Calculated properties

r²SCAN gives Ag6Cd3Sb4Se9S3 in R3 a volumetric mass density of 5.49 g/cm3, a formation energy ΔEcp relative to the most competing phases of 24 meV/atom and an E_coh of 2.83 eV/atom.

r²SCAN+rVV10 predicts that AsKSr₂ in R3̄m has a volumetric mass density of 2.35 g/cm3, a formation energy ΔEcp relative to the most competing phases of 100 meV/atom, an E_coh of 2.73 eV/atom and a total density of states (TDOS) at EF of 0.50 per eV per atom.

r²SCAN gives NbTi in Cmmm a volumetric mass density of 6.63 g/cm3, an E_coh of 5.51 eV/atom and a total density of states (TDOS) at EF of 1.483 per eV per atom.

r²SCAN gives ZnBe2Se2S in Imm2 a volumetric mass density of 4.23 g/cm3, a formation energy ΔEcp relative to the most competing phases of 33 meV/atom and an E_coh of 3.82 eV/atom.

r²SCAN+rVV10 predicts that (C₂H₆)(CH₄)(HCl)₂(PBrF₂) in P1 has a volumetric mass density of 1.59 g/cm3, a formation energy ΔEcp relative to the most competing phases of 44 meV/atom and an E_coh of 3.48 eV/atom.

r²SCAN gives CdGa₄N₄O in P3m1 a volumetric mass density of 6.34 g/cm3, a formation energy ΔEcp relative to the most competing phases of 42 meV/atom and an E_coh of 4.16 eV/atom.

r²SCAN predicts that MgO₈Si₂Sr₂Yb in P2₁/c has a volumetric mass density of 5.30 g/cm3 and an E_coh of 6.04 eV/atom.

rev-vdW-DF2 predicts that Pd₂Te₃ in P6₃/mmc has a volumetric mass density of 8.43 g/cm3, a formation energy ΔEcp relative to the most competing phases of 10 meV/atom and a total density of states (TDOS) at EF of 0.56 per eV per atom.

r²SCAN+rVV10 gives BeS₂Zn in I4̄2d a volumetric mass density of 3.45 g/cm3, a formation energy ΔEcp relative to the most competing phases of 11 meV/atom and an E_coh of 4.03 eV/atom.

r²SCAN predicts that NiCuAl4 in P4/mmm has a volumetric mass density of 4.15 g/cm3, a formation energy ΔEcp relative to the most competing phases of 40 meV/atom, an E_coh of 4.16 eV/atom and a total density of states (TDOS) at EF of 0.35 per eV per atom.

r²SCAN gives Ba₄Er₃O₁₈Pa₃Ra₂ in C2/m a volumetric mass density of 8.23 g/cm3 and a formation energy ΔEcp relative to the most competing phases of -15 meV/atom.

r²SCAN+U predicts that O₅SV in P4 has a volumetric mass density of 3.46 g/cm3 and a formation energy ΔEcp relative to the most competing phases of 19 meV/atom. Measurements on O5SV (α, P4/n) find a density of 3.36 g/cm³ (powder, X-ray density).

r²SCAN predicts that AsNaO₇P₂ in P1 has a volumetric mass density of 3.26 g/cm3, a formation energy ΔEcp relative to the most competing phases of 43 meV/atom and an E_coh of 4.85 eV/atom.

r²SCAN predicts that In in P6₃/mmc has a volumetric mass density of 7.25 g/cm3, a formation energy ΔEcp relative to the most competing phases of 4 meV/atom, an E_coh of 2.39 eV/atom and a total density of states (TDOS) at EF of 0.39 per eV per atom. Experimentally, In (I4/mmm) has a cohesive energy of 58 kcal/mol, or 2.52 eV per atom (298 K). Experimentally, In (face-centred tetragonal, I4/mmm) has a density of 7.3 g/cm³ (293 K).

r²SCAN+rVV10 predicts that MoTe2 in Pmn21 has a volumetric mass density of 7.46 g/cm3, a formation energy ΔEcp relative to the most competing phases of 15 meV/atom, an E_coh of 3.96 eV/atom and a total density of states (TDOS) at EF of 0.22 per eV per atom. As measured, MoTe2 (P63/mmc) has a density of 7.7 g/cm³ and a cohesive energy of 4.05 eV per atom (heats of formation).

r²SCAN+D4 gives SiTeTi in P4/nmm a volumetric mass density of 5.55 g/cm3, a formation energy ΔEcp relative to the most competing phases of 11 meV/atom and a total density of states (TDOS) at EF of 0.32 per eV per atom.

r²SCAN gives C₉GeSi₈ in Imm2 a volumetric mass density of 3.56 g/cm3, a formation energy ΔEcp relative to the most competing phases of 44 meV/atom and an E_coh of 6.32 eV/atom.

r²SCAN predicts that AsGe₃O₈ in Immm has a volumetric mass density of 5.96 g/cm3, a formation energy ΔEcp relative to the most competing phases of 126 meV/atom, an E_coh of 4.61 eV/atom and a total density of states (TDOS) at EF of 0.17 per eV per atom.

r²SCAN gives BIrMg in P6₂22 a volumetric mass density of 9.97 g/cm3, a formation energy ΔEcp relative to the most competing phases of 0 meV/atom, an E_coh of 5.51 eV/atom and a total density of states (TDOS) at EF of 0.24 per eV per atom.

r²SCAN gives N₅Zr₆ in C2/m a volumetric mass density of 7.06 g/cm3, a formation energy ΔEcp relative to the most competing phases of 0 meV/atom, an E_coh of 7.08 eV/atom and a total density of states (TDOS) at EF of 0.38 per eV per atom.

r²SCAN predicts that AlHf4N5 in P3m1 has a volumetric mass density of 11.67 g/cm3, a formation energy ΔEcp relative to the most competing phases of 166 meV/atom, an E_coh of 6.99 eV/atom and a total density of states (TDOS) at EF of 0.26 per eV per atom.

r²SCAN gives Be₅Ni₂ in P6/mmm a volumetric mass density of 4.58 g/cm3, an E_coh of 4.24 eV/atom and a total density of states (TDOS) at EF of 0.426 per eV per atom.

r²SCAN gives SrOs2Be2 in I4/mmm a volumetric mass density of 9.15 g/cm3, an E_coh of 4.93 eV/atom and a total density of states (TDOS) at EF of 0.565 per eV per atom.

r²SCAN gives AlB₃N₃SiTe in P3̄ a volumetric mass density of 2.82 g/cm3, a formation energy ΔEcp relative to the most competing phases of 57 meV/atom and an E_coh of 5.82 eV/atom.

r²SCAN+rVV10 predicts that Cs₂SnTe₄ in Pnma has a volumetric mass density of 5.11 g/cm3, a formation energy ΔEcp relative to the most competing phases of -9 meV/atom and an E_coh of 2.93 eV/atom. In experiments on Cs2SnTe4 (orthorhombic), the density is 5.04 g/cm³ (single crystal, calculated from lattice parameters, X-ray).

GGA-PBEsol gives N₅Sc₄Ti in I4/m a volumetric mass density of 4.63 g/cm3, a formation energy ΔEcp relative to the most competing phases of 7 meV/atom and a total density of states (TDOS) at EF of 0.17 per eV per atom.

r²SCAN predicts that BeNd₂O₅Ra in I4/mcm has a volumetric mass density of 8.06 g/cm3 and a formation energy ΔEcp relative to the most competing phases of 31 meV/atom.

r²SCAN+U gives NbO₄V in C2/m a volumetric mass density of 4.49 g/cm3 and a formation energy ΔEcp relative to the most competing phases of -39 meV/atom.

r²SCAN+U predicts that Mg₇NiO₈ in P4/mmm has a volumetric mass density of 3.99 g/cm3 and a formation energy ΔEcp relative to the most competing phases of 1 meV/atom.

r²SCAN predicts that Cu₅Ga₂NiS₈ in Imm2 has a volumetric mass density of 4.49 g/cm3, a formation energy ΔEcp relative to the most competing phases of 11 meV/atom, an E_coh of 3.87 eV/atom and a total density of states (TDOS) at EF of 0.53 per eV per atom.

r²SCAN+rVV10 gives CaN₃TiZr in P3m1 a volumetric mass density of 5.21 g/cm3, a formation energy ΔEcp relative to the most competing phases of 76 meV/atom, an E_coh of 6.41 eV/atom and a total density of states (TDOS) at EF of 0.26 per eV per atom.

r²SCAN gives Ge₂Pt₂Sr in I4/mmm a volumetric mass density of 10.30 g/cm3, a formation energy ΔEcp relative to the most competing phases of 68 meV/atom, an E_coh of 4.97 eV/atom and a total density of states (TDOS) at EF of 0.49 per eV per atom.